Simulation summary

With a collision-limit estimate on r2SCAN-D4//PBE0-D3(BJ), we obtain for the gas-phase reaction TaF5(NMe3) → TaF5 + NMe3 (remark: not checked against measurements) a log10 of an upper bound on the high-pressure rate constant in s⁻¹ at 200 °C of 3.6, a log10 of an upper bound on the high-pressure rate constant in s⁻¹ at 300 °C of 6.0 and a log10 of an upper bound on the high-pressure rate constant in s⁻¹ at 400 °C of 7.8.
With a collision-limit estimate on PBE0-D3(BJ), we obtain for the gas-phase reaction As(SMe)3 → As(SMe)2 + SMe (remark: not checked against measurements) a log10 of an upper bound on the high-pressure rate constant in s⁻¹ at 200 °C of -7.1, a log10 of an upper bound on the high-pressure rate constant in s⁻¹ at 300 °C of -2.6 and a log10 of an upper bound on the high-pressure rate constant in s⁻¹ at 400 °C of 0.6.
Calculations on the gas-phase reaction HfCl4(OMe2) → HfCl4 + Me2O with a collision-limit estimate on PBE0-D3(BJ) (remark: not checked against measurements) yield a log10 of an upper bound on the high-pressure rate constant in s⁻¹ at 200 °C of 10.5, a log10 of an upper bound on the high-pressure rate constant in s⁻¹ at 300 °C of 11.7 and a log10 of an upper bound on the high-pressure rate constant in s⁻¹ at 400 °C of 12.6.
Calculations on the gas-phase reaction SnEtCl3 → SnEtCl2 + Cl with a collision-limit estimate on ωB97M(2)//PBE0-D3(BJ) (remark: not checked against measurements) yield a log10 of an upper bound on the high-pressure rate constant in s⁻¹ at 200 °C of -23.7, a log10 of an upper bound on the high-pressure rate constant in s⁻¹ at 300 °C of -16.6 and a log10 of an upper bound on the high-pressure rate constant in s⁻¹ at 400 °C of -11.6.
With a collision-limit estimate on ωB97M-V//PBE0-D3(BJ), we obtain for the gas-phase reaction Co(allyl)(CO)3 → Co(allyl)(CO)2 + CO (remark: not checked against measurements) a log10 of an upper bound on the high-pressure rate constant in s⁻¹ at 200 °C of 8.7, a log10 of an upper bound on the high-pressure rate constant in s⁻¹ at 300 °C of 10.3 and a log10 of an upper bound on the high-pressure rate constant in s⁻¹ at 400 °C of 11.4.
With a collision-limit estimate on ωB97M-V//PBE0-D3(BJ), we obtain for the gas-phase reaction RhCp(CO)(PMe3) → RhCp(CO) + PMe3 (remark: not checked against measurements; a ground state's spin is unsure) a log10 of an upper bound on the high-pressure rate constant in s⁻¹ at 200 °C of -7.6, a log10 of an upper bound on the high-pressure rate constant in s⁻¹ at 300 °C of -2.9 and a log10 of an upper bound on the high-pressure rate constant in s⁻¹ at 400 °C of 0.3.
With a collision-limit estimate on ωB97M(2)//PBE0-D3(BJ), we obtain for the gas-phase reaction IrCp(CO)(py) → IrCp(CO) + pyridine (py: pyridine) (remark: not checked against measurements; a ground state's spin is unsure) a log10 of an upper bound on the high-pressure rate constant in s⁻¹ at 200 °C of -2.1, a log10 of an upper bound on the high-pressure rate constant in s⁻¹ at 300 °C of 1.7 and a log10 of an upper bound on the high-pressure rate constant in s⁻¹ at 400 °C of 4.3.
Calculations on the gas-phase reaction [MoCp(CO)3]2 → 2 MoCp(CO)3 with a collision-limit estimate on ωB97M-V//PBE0-D3(BJ) (remark: not checked against measurements) yield a log10 of an upper bound on the high-pressure rate constant in s⁻¹ at 200 °C of 4.7, a log10 of an upper bound on the high-pressure rate constant in s⁻¹ at 300 °C of 7.7 and a log10 of an upper bound on the high-pressure rate constant in s⁻¹ at 400 °C of 9.7.
Calculations on the gas-phase reaction In(dmae) → In + dmae (dmae: 2-dimethylaminoethoxo) with a collision-limit estimate on ωB97M(2)//PBE0-D3(BJ) (remark: not checked against measurements; spin-orbit coupling is treated only roughly) yield a log10 of an upper bound on the high-pressure rate constant in s⁻¹ at 200 °C of -25.0, a log10 of an upper bound on the high-pressure rate constant in s⁻¹ at 300 °C of -17.7 and a log10 of an upper bound on the high-pressure rate constant in s⁻¹ at 400 °C of -12.5.
Calculations on the gas-phase reaction [AlH2Me]2 → 2 AlH2Me with a collision-limit estimate on r2SCAN-D4//PBE0-D3(BJ) (remark: not checked against measurements) yield a log10 of an upper bound on the high-pressure rate constant in s⁻¹ at 200 °C of 0.6, a log10 of an upper bound on the high-pressure rate constant in s⁻¹ at 300 °C of 3.6 and a log10 of an upper bound on the high-pressure rate constant in s⁻¹ at 400 °C of 5.6.
With a collision-limit estimate on CCSD(T)//PBE0-D3(BJ), we obtain for the gas-phase reaction [InH2(SH)]2 → 2 InH2(SH) (remark: not checked against measurements) a log10 of an upper bound on the high-pressure rate constant in s⁻¹ at 200 °C of 3.6, a log10 of an upper bound on the high-pressure rate constant in s⁻¹ at 300 °C of 6.2 and a log10 of an upper bound on the high-pressure rate constant in s⁻¹ at 400 °C of 8.1.
With a collision-limit estimate on r2SCAN-D4//PBE0-D3(BJ), we obtain for the gas-phase reaction Sb(NCO)3 → Sb(NCO)2 + NCO (remark: not checked against measurements) a log10 of an upper bound on the high-pressure rate constant in s⁻¹ at 200 °C of -17.0, a log10 of an upper bound on the high-pressure rate constant in s⁻¹ at 300 °C of -10.8 and a log10 of an upper bound on the high-pressure rate constant in s⁻¹ at 400 °C of -6.5.